Computed values

Task: estimate the r2SCAN+rVV10 result for ZrN(001) covered by RuAl(110).
Answer: work of separation 2.96 J/m², work of adhesion (at most twice the metal's surface energy) 2.96 J/m², contact angle 84 degrees and spacing 2.41 Å

Q: What does r2SCAN with HSE06 band edges give for the interface between crystalline MgTa and a-ZrO2, with 2 interfacial O atoms per nm² (remark: a learned potential made the glass; doubtful)?
A: The hole barrier is 4.417 eV.